Computed values

PET-OMat-S (machine-learned potential) predicts that HfTiN2 in C2 has a formation energy of -1.79 eV/atom.
PBEsol predicts that NbMoSSe3 in P3m1 (remark: doubtful: it includes the strain energy of another functional's geometry) has a formation energy of -0.86 eV/atom.
PBE predicts that wurtzite MgSe in P63mc has a formation energy of -1.26 eV/atom. When MgSe (NaCl type (B1), Fm-3m) is measured, the formation enthalpy is -272 kJ/mol (298 K).
SevenNet-0 (machine-learned potential) gives ScAlO3 in Imma a formation energy of -3.23 eV/atom.